Mo2C [Pbcn], Ir migration by the vacancy mechanism, on Mo's site, paired with a vacancy of Mo, axes a < c < b by DFT-r2SCAN -> Q_B(Ir, TS) from Bader charge analysis -0.35 e, Ir magnetic moment at the saddle point 0 μB, V_rel (saddle point) -2.9 Å^3, minimum Ir-C distance at the transition state 2.08 Å, minimum Ir-Mo distance at the transition state 2.71 Å
cubic W [Pm-3n, cubic], iridium interstitial (Ir_i) by DFT-r2SCAN -> q_Bader(Ir) -1.47 e, Ir magnetic moment 0 μB, relaxation volume 23.5 Å^3, minimum Ir-W distance 2.35 Å
cubic CoSi2 [Fm-3m, cubic], cleavage fracture on a (111) plane decorated with Ir_Co substitutional defects, fluorite-type structure, 2.05 Ir per nm² or 1 per 4 primitive cells of the plane, neutral cell, cut between atomic planes 1.53 Å apart, with Si outermost on both sides, with Ir in the crystal before cleaving by DFT-r2SCAN -> q_Bader(Ir) -2.59 e, minimum Ir-Si distance 2.417 Å, expansion perpendicular to the sheet 0.07 Å
trigonal Ta2N [P-31m, trigonal], iridium diffusion via vacancies, on Ta's site, paired with a vacancy of Ta by DFT-r2SCAN -> Bader charge of Ir in the lowest-energy configuration -0.77 e, magnetic moment of Ir in the lowest-energy state 0 μB, relaxation volume in the lowest-energy state -4.9 Å^3, closest Ir-N contact in the lowest-energy structure 2.11 Å